## Ru4Pt3 (space group Pnma)
r2SCAN results
formation energy from the elements: 0.01 eV per atom

## tetragonal La2OsC (space group P4/mbm, no. 127)
r2SCAN results
crystal density: 7.52 g cm⁻³
energy above the convex hull of competing phases: 107 meV per atom
cohesive energy per atom: 6.10 eV per atom
DOS at E_F: 0.65 per eV per atom

## InRe3N6 (space group P-62m)
r2SCAN results
crystal density: 10.57 g cm⁻³
energy above the convex hull of competing phases: 23 meV per atom
cohesive energy per atom: 5.51 eV per atom

## Mg5Ag9 (space group Cm)
LDA results
formation energy from the elements: -0.21 eV per atom

## tetragonal Pd3Te (space group I-4, no. 82)
r2SCAN results
bulk modulus: 135 GPa

## KSc6Hf2N9 (space group P-3m1), (0001) surface
r2SCAN results
remark: may be polar
γ_surf: 2.24 J/m2

## tetragonal Mg2Hf4TiNbN8 (001) (space group I4/mmm, no. 139)
r2SCAN results
γ_surf: 1.52 J/m2

## Co2GaAl (space group Fm-3m)
r2SCAN results
elastic shear modulus: 118 GPa
modulus of elasticity in tension: 290 GPa

## monoclinic Ca3HfSi2O9 (space group P2_1/c, no. 14)
r2SCAN results
bulk modulus: 115 GPa

## orthorhombic calcium metatantalate (space group Pbcn, no. 60)
r2SCAN results
crystal density: 7.28 g cm⁻³
energy above the convex hull of competing phases: 24 meV per atom
cohesive energy per atom: 7.13 eV per atom

## orthorhombic MnPd2 (space group Pnma, no. 62)
r2SCAN results
crystal density: 9.98 g cm⁻³
energy above the convex hull of competing phases: -14 meV per atom
cohesive energy per atom: 4.26 eV per atom
DOS at E_F: 0.20 per eV per atom

## tetragonal Nb6Hg2Zn (space group I4/mmm, no. 139)
a learned potential, on slabs that it relaxed and DFT didn't results
mean surface energy γ of the equilibrium morphology (slabs relaxed by ML force field, not by DFT): 1.74 J/m2
fractional contribution of the dominant facet family to the Wulff surface area, using MLFF-relaxed rather than DFT-relaxed slabs: 41 %
flatness of the Wulff construction from slabs optimized with a machine-learned interatomic potential and not with DFT: 1.59
equilibrium morphology elongation (slabs optimised with an ML potential, not with DFT): 1
equilibrium morphology sphericity (slabs optimised by ML potential, not by DFT): 0.88